Relaxed structures from a DFT study of PtAl2 (Fm-3m); fluorite-type structure, under a constant hydrostatic pressure of 4 GPa, in tension along [111]

They can include metastable forms, forms that only their symmetry keeps from distorting, and reference structures, such as a clean host or a free molecule. Many lattices were held, and may come from another functional.

The crystal (PtAl2), relaxed in r2SCAN with its tensile strain held at 1% and its other strains free, under a hydrostatic pressure of 4 GPa:
{"group": "R-3m", "cell": {"a": 4.12, "c": 10.229}, "sites": [["Al", "6c", 0, 0, 0.2486], ["Pt", "3a", 0, 0, 0]]}

The crystal (PtAl2), relaxed in r2SCAN with its tensile strain held at 2.5% and its other strains free, under a hydrostatic pressure of 4 GPa:
{"group": "R-3m", "cell": {"a": 4.097, "c": 10.381}, "sites": [["Al", "6c", 0, 0, 0.2467], ["Pt", "3a", 0, 0, 0]]}

The crystal (PtAl2), relaxed in r2SCAN with its tensile strain held at 5% and its other strains free, under a hydrostatic pressure of 4 GPa:
{"group": "R-3m", "cell": {"a": 4.061, "c": 10.634}, "sites": [["Al", "6c", 0, 0, 0.2439], ["Pt", "3a", 0, 0, 0]]}

The crystal (PtAl2), relaxed in r2SCAN with its tensile strain held at 7.5% and its other strains free, under a hydrostatic pressure of 4 GPa:
{"group": "R-3m", "cell": {"a": 4.025, "c": 10.888}, "sites": [["Al", "6c", 0, 0, 0.2415], ["Pt", "3a", 0, 0, 0]]}

The crystal (PtAl2), relaxed in r2SCAN with its tensile strain held at 10% and its other strains free, under a hydrostatic pressure of 4 GPa:
{"group": "R-3m", "cell": {"a": 3.988, "c": 11.141}, "sites": [["Al", "6c", 0, 0, 0.2392], ["Pt", "3a", 0, 0, 0]]}

The crystal (PtAl2), relaxed in r2SCAN with its tensile strain held at 12.5% and its other strains free, under a hydrostatic pressure of 4 GPa:
{"group": "R-3m", "cell": {"a": 3.948, "c": 11.394}, "sites": [["Al", "6c", 0, 0, 0.2371], ["Pt", "3a", 0, 0, 0]]}

The crystal (PtAl2), relaxed in r2SCAN with its tensile strain held at 15% and its other strains free, under a hydrostatic pressure of 4 GPa:
{"group": "R-3m", "cell": {"a": 3.913, "c": 11.647}, "sites": [["Al", "6c", 0, 0, 0.2361], ["Pt", "3a", 0, 0, 0]]}

The crystal (PtAl2), relaxed in r2SCAN with its tensile strain held at 17.5% and its other strains free, under a hydrostatic pressure of 4 GPa:
{"group": "R-3m", "cell": {"a": 3.879, "c": 11.9}, "sites": [["Al", "6c", 0, 0, 0.2353], ["Pt", "3a", 0, 0, 0]]}

The crystal (PtAl2), relaxed in r2SCAN with its tensile strain held at 20% and its other strains free, under a hydrostatic pressure of 4 GPa:
{"group": "R-3m", "cell": {"a": 3.847, "c": 12.154}, "sites": [["Al", "6c", 0, 0, 0.2348], ["Pt", "3a", 0, 0, 0]]}

The crystal (PtAl2), relaxed in r2SCAN with its tensile strain held at 22.5% and its other strains free, under a hydrostatic pressure of 4 GPa:
{"group": "R-3m", "cell": {"a": 3.822, "c": 12.407}, "sites": [["Al", "6c", 0, 0, 0.235], ["Pt", "3a", 0, 0, 0]]}

The crystal (PtAl2), relaxed in r2SCAN with its tensile strain held at 25% and its other strains free, under a hydrostatic pressure of 4 GPa:
{"group": "R-3m", "cell": {"a": 3.799, "c": 12.66}, "sites": [["Al", "6c", 0, 0, 0.2355], ["Pt", "3a", 0, 0, 0]]}

The crystal (PtAl2), relaxed in r2SCAN with its tensile strain held at 27.5% and its other strains free, under a hydrostatic pressure of 4 GPa:
{"group": "R-3m", "cell": {"a": 3.778, "c": 12.913}, "sites": [["Al", "6c", 0, 0, 0.2361], ["Pt", "3a", 0, 0, 0]]}

The crystal (PtAl2), relaxed in r2SCAN with its tensile strain held at 30% and its other strains free, under a hydrostatic pressure of 4 GPa:
{"group": "R-3m", "cell": {"a": 3.765, "c": 13.166}, "sites": [["Al", "6c", 0, 0, 0.2374], ["Pt", "3a", 0, 0, 0]]}

The crystal (PtAl2), relaxed in r2SCAN with its tensile strain held at 32.5% and its other strains free, under a hydrostatic pressure of 4 GPa:
{"group": "R-3m", "cell": {"a": 3.751, "c": 13.42}, "sites": [["Al", "6c", 0, 0, 0.2386], ["Pt", "3a", 0, 0, 0]]}

The crystal (PtAl2), relaxed in r2SCAN with its tensile strain held at 35% and its other strains free, under a hydrostatic pressure of 4 GPa:
{"group": "R-3m", "cell": {"a": 3.738, "c": 13.673}, "sites": [["Al", "6c", 0, 0, 0.2398], ["Pt", "3a", 0, 0, 0]]}

The crystal (PtAl2), relaxed in r2SCAN with its tensile strain held at 37.5% and its other strains free, under a hydrostatic pressure of 4 GPa:
{"group": "R-3m", "cell": {"a": 3.709, "c": 13.926}, "sites": [["Al", "6c", 0, 0, 0.2401], ["Pt", "3a", 0, 0, 0]]}

The crystal (PtAl2), relaxed in r2SCAN with its tensile strain held at 36.25% and its other strains free, under a hydrostatic pressure of 4 GPa:
{"group": "R-3m", "cell": {"a": 3.728, "c": 13.799}, "sites": [["Al", "6c", 0, 0, 0.2402], ["Pt", "3a", 0, 0, 0]]}

The crystal (PtAl2), relaxed in r2SCAN with its tensile strain held at 33.81% and its other strains free, under a hydrostatic pressure of 4 GPa:
{"group": "R-3m", "cell": {"a": 3.744, "c": 13.552}, "sites": [["Al", "6c", 0, 0, 0.2391], ["Pt", "3a", 0, 0, 0]]}

The crystal (PtAl2), relaxed in PBEsol with its tensile strain held at 1% and its other strains free, under a hydrostatic pressure of 4 GPa:
{"group": "R-3m", "cell": {"a": 4.117, "c": 10.222}, "sites": [["Al", "6c", 0, 0, 0.2486], ["Pt", "3a", 0, 0, 0]]}

The crystal (PtAl2), relaxed in PBEsol with its tensile strain held at 2.5% and its other strains free, under a hydrostatic pressure of 4 GPa:
{"group": "R-3m", "cell": {"a": 4.094, "c": 10.374}, "sites": [["Al", "6c", 0, 0, 0.2467], ["Pt", "3a", 0, 0, 0]]}

The crystal (PtAl2), relaxed in PBEsol with its tensile strain held at 5% and its other strains free, under a hydrostatic pressure of 4 GPa:
{"group": "R-3m", "cell": {"a": 4.057, "c": 10.627}, "sites": [["Al", "6c", 0, 0, 0.2438], ["Pt", "3a", 0, 0, 0]]}

The crystal (PtAl2), relaxed in PBEsol with its tensile strain held at 7.5% and its other strains free, under a hydrostatic pressure of 4 GPa:
{"group": "R-3m", "cell": {"a": 4.02, "c": 10.88}, "sites": [["Al", "6c", 0, 0, 0.2414], ["Pt", "3a", 0, 0, 0]]}

The crystal (PtAl2), relaxed in PBEsol with its tensile strain held at 10% and its other strains free, under a hydrostatic pressure of 4 GPa:
{"group": "R-3m", "cell": {"a": 3.983, "c": 11.133}, "sites": [["Al", "6c", 0, 0, 0.2391], ["Pt", "3a", 0, 0, 0]]}

The crystal (PtAl2), relaxed in PBEsol with its tensile strain held at 12.5% and its other strains free, under a hydrostatic pressure of 4 GPa:
{"group": "R-3m", "cell": {"a": 3.943, "c": 11.386}, "sites": [["Al", "6c", 0, 0, 0.2372], ["Pt", "3a", 0, 0, 0]]}

The crystal (PtAl2), relaxed in PBEsol with its tensile strain held at 15% and its other strains free, under a hydrostatic pressure of 4 GPa:
{"group": "R-3m", "cell": {"a": 3.906, "c": 11.639}, "sites": [["Al", "6c", 0, 0, 0.2359], ["Pt", "3a", 0, 0, 0]]}

The crystal (PtAl2), relaxed in PBEsol with its tensile strain held at 17.5% and its other strains free, under a hydrostatic pressure of 4 GPa:
{"group": "R-3m", "cell": {"a": 3.871, "c": 11.892}, "sites": [["Al", "6c", 0, 0, 0.2352], ["Pt", "3a", 0, 0, 0]]}

The crystal (PtAl2), relaxed in PBEsol with its tensile strain held at 20% and its other strains free, under a hydrostatic pressure of 4 GPa:
{"group": "R-3m", "cell": {"a": 3.838, "c": 12.145}, "sites": [["Al", "6c", 0, 0, 0.2347], ["Pt", "3a", 0, 0, 0]]}

The crystal (PtAl2), relaxed in PBEsol with its tensile strain held at 22.5% and its other strains free, under a hydrostatic pressure of 4 GPa:
{"group": "R-3m", "cell": {"a": 3.813, "c": 12.398}, "sites": [["Al", "6c", 0, 0, 0.2348], ["Pt", "3a", 0, 0, 0]]}

The crystal (PtAl2), relaxed in PBEsol with its tensile strain held at 25% and its other strains free, under a hydrostatic pressure of 4 GPa:
{"group": "R-3m", "cell": {"a": 3.789, "c": 12.651}, "sites": [["Al", "6c", 0, 0, 0.2353], ["Pt", "3a", 0, 0, 0]]}

The crystal (PtAl2), relaxed in PBEsol with its tensile strain held at 27.5% and its other strains free, under a hydrostatic pressure of 4 GPa:
{"group": "R-3m", "cell": {"a": 3.77, "c": 12.904}, "sites": [["Al", "6c", 0, 0, 0.236], ["Pt", "3a", 0, 0, 0]]}

The crystal (PtAl2), relaxed in PBEsol with its tensile strain held at 30% and its other strains free, under a hydrostatic pressure of 4 GPa:
{"group": "R-3m", "cell": {"a": 3.753, "c": 13.157}, "sites": [["Al", "6c", 0, 0, 0.237], ["Pt", "3a", 0, 0, 0]]}

The crystal (PtAl2), relaxed in PBEsol with its tensile strain held at 35% and its other strains free, under a hydrostatic pressure of 4 GPa:
{"group": "R-3m", "cell": {"a": 3.718, "c": 13.663}, "sites": [["Al", "6c", 0, 0, 0.2387], ["Pt", "3a", 0, 0, 0]]}

The crystal (PtAl2), relaxed in PBEsol with its tensile strain held at 32.5% and its other strains free, under a hydrostatic pressure of 4 GPa:
{"group": "R-3m", "cell": {"a": 3.736, "c": 13.41}, "sites": [["Al", "6c", 0, 0, 0.2379], ["Pt", "3a", 0, 0, 0]]}

The crystal (PtAl2), relaxed in RPBE with its tensile strain held at 1% and its other strains free, under a hydrostatic pressure of 4 GPa:
{"group": "R-3m", "cell": {"a": 4.169, "c": 10.351}, "sites": [["Al", "6c", 0, 0, 0.2486], ["Pt", "3a", 0, 0, 0]]}

The crystal (PtAl2), relaxed in RPBE with its tensile strain held at 2.5% and its other strains free, under a hydrostatic pressure of 4 GPa:
{"group": "R-3m", "cell": {"a": 4.146, "c": 10.505}, "sites": [["Al", "6c", 0, 0, 0.2466], ["Pt", "3a", 0, 0, 0]]}

The crystal (PtAl2), relaxed in RPBE with its tensile strain held at 5% and its other strains free, under a hydrostatic pressure of 4 GPa:
{"group": "R-3m", "cell": {"a": 4.109, "c": 10.761}, "sites": [["Al", "6c", 0, 0, 0.2438], ["Pt", "3a", 0, 0, 0]]}

The crystal (PtAl2), relaxed in RPBE with its tensile strain held at 7.5% and its other strains free, under a hydrostatic pressure of 4 GPa:
{"group": "R-3m", "cell": {"a": 4.073, "c": 11.017}, "sites": [["Al", "6c", 0, 0, 0.2413], ["Pt", "3a", 0, 0, 0]]}

The crystal (PtAl2), relaxed in RPBE with its tensile strain held at 10% and its other strains free, under a hydrostatic pressure of 4 GPa:
{"group": "R-3m", "cell": {"a": 4.035, "c": 11.274}, "sites": [["Al", "6c", 0, 0, 0.239], ["Pt", "3a", 0, 0, 0]]}

The crystal (PtAl2), relaxed in RPBE with its tensile strain held at 12.5% and its other strains free, under a hydrostatic pressure of 4 GPa:
{"group": "R-3m", "cell": {"a": 3.996, "c": 11.53}, "sites": [["Al", "6c", 0, 0, 0.237], ["Pt", "3a", 0, 0, 0]]}

The crystal (PtAl2), relaxed in RPBE with its tensile strain held at 15% and its other strains free, under a hydrostatic pressure of 4 GPa:
{"group": "R-3m", "cell": {"a": 3.958, "c": 11.786}, "sites": [["Al", "6c", 0, 0, 0.2357], ["Pt", "3a", 0, 0, 0]]}

The crystal (PtAl2), relaxed in RPBE with its tensile strain held at 17.5% and its other strains free, under a hydrostatic pressure of 4 GPa:
{"group": "R-3m", "cell": {"a": 3.924, "c": 12.042}, "sites": [["Al", "6c", 0, 0, 0.235], ["Pt", "3a", 0, 0, 0]]}

The crystal (PtAl2), relaxed in RPBE with its tensile strain held at 20% and its other strains free, under a hydrostatic pressure of 4 GPa:
{"group": "R-3m", "cell": {"a": 3.89, "c": 12.298}, "sites": [["Al", "6c", 0, 0, 0.2345], ["Pt", "3a", 0, 0, 0]]}

The crystal (PtAl2), relaxed in RPBE with its tensile strain held at 22.5% and its other strains free, under a hydrostatic pressure of 4 GPa:
{"group": "R-3m", "cell": {"a": 3.863, "c": 12.555}, "sites": [["Al", "6c", 0, 0, 0.2345], ["Pt", "3a", 0, 0, 0]]}

The crystal (PtAl2), relaxed in RPBE with its tensile strain held at 25% and its other strains free, under a hydrostatic pressure of 4 GPa:
{"group": "R-3m", "cell": {"a": 3.841, "c": 12.811}, "sites": [["Al", "6c", 0, 0, 0.2351], ["Pt", "3a", 0, 0, 0]]}

The crystal (PtAl2), relaxed in RPBE with its tensile strain held at 27.5% and its other strains free, under a hydrostatic pressure of 4 GPa:
{"group": "R-3m", "cell": {"a": 3.822, "c": 13.067}, "sites": [["Al", "6c", 0, 0, 0.2358], ["Pt", "3a", 0, 0, 0]]}

The crystal (PtAl2), relaxed in RPBE with its tensile strain held at 30% and its other strains free, under a hydrostatic pressure of 4 GPa:
{"group": "R-3m", "cell": {"a": 3.806, "c": 13.323}, "sites": [["Al", "6c", 0, 0, 0.2369], ["Pt", "3a", 0, 0, 0]]}

The crystal (PtAl2), relaxed in RPBE with its tensile strain held at 35% and its other strains free, under a hydrostatic pressure of 4 GPa:
{"group": "R-3m", "cell": {"a": 3.772, "c": 13.836}, "sites": [["Al", "6c", 0, 0, 0.2387], ["Pt", "3a", 0, 0, 0]]}

The crystal (PtAl2), relaxed in RPBE with its tensile strain held at 32.5% and its other strains free, under a hydrostatic pressure of 4 GPa:
{"group": "R-3m", "cell": {"a": 3.789, "c": 13.58}, "sites": [["Al", "6c", 0, 0, 0.2378], ["Pt", "3a", 0, 0, 0]]}
